Computed values

tetragonal WSi<sub>2</sub> (space group I4/mmm) (C11b, compression ∥ [110], all other σ<sub>ij</sub> = 0) was studied in r2SCAN, where its stiffness of the softest long-wavelength acoustic wave (at 10% compressive strain) equals 142.4 GPa and its stiffness of the softest long-wavelength acoustic wave (at 14% compressive strain) equals 112.5 GPa.
Within r2SCAN, Ru (space group P63/mmc) (under a constant hydrostatic tension of 2 GPa, in tension along [0001], other stresses relaxed, stress and strain counted from the hydrostatic state) is found to have a stiffness of the softest long-wavelength acoustic wave (at 5% tensile strain) of 142.6 GPa.
cubic Ta (space group Im-3m) (uniaxial strain ⊥ (111), zero transverse strain) was studied in r2SCAN, where its stiffness of the softest long-wavelength acoustic wave (at 21% tensile strain) equals 15.8 GPa and its stiffness of the softest long-wavelength acoustic wave (at 24% tensile strain) equals 13.9 GPa.
cubic CoSi<sub>2</sub> (space group Fm-3m) (fluorite lattice, [100] tensile loading under constant 4 GPa hydrostatic confinement, all other strains free to relax, stress and strain as increments from the hydrostatic preload) was studied in r2SCAN (remark: run without spin, though a magnetic state lies lower at the highest stress), where its stiffness of the softest long-wavelength acoustic wave (at 12.5% tensile strain) equals 11.3 GPa.
Within r2SCAN, cubic GaAs (space group F-43m) ([111] compression with full transverse and shear relaxation) (remark: past the first instability in r2SCAN) is found to have a stiffness of the softest long-wavelength acoustic wave (at 20% compressive strain) of -1.0 GPa.
Within r2SCAN, cubic Ir (space group Fm-3m) (uniaxial strain ⊥ (111), zero transverse strain) (remark: past the first instability in r2SCAN) is found to have a stiffness of the softest long-wavelength acoustic wave (at 9% tensile strain) of 99.6 GPa and a stiffness of the softest long-wavelength acoustic wave (at 15% tensile strain) of 29.6 GPa.
Within r2SCAN, Cu (space group Fm-3m) (in shear on (111) along [-1-12], other stresses relaxed) is found to have a stiffness of the softest long-wavelength acoustic wave (at 7% shear strain) of 11.7 GPa and a stiffness of the softest long-wavelength acoustic wave (at 10.5% shear strain) of 4.2 GPa.
cubic Si (space group Fd-3m) (uniaxial strain ⊥ (111), zero transverse strain) was studied in r2SCAN, where its stiffness of the softest long-wavelength acoustic wave (at 15% tensile strain) equals 37.4 GPa.
Within r2SCAN, Al (space group Fm-3m) (in shear on (001) along [100], other stresses relaxed) is found to have a stiffness of the softest long-wavelength acoustic wave (at 10.5% shear strain) of 22.5 GPa and a stiffness of the softest long-wavelength acoustic wave (at 14% shear strain) of 9.1 GPa.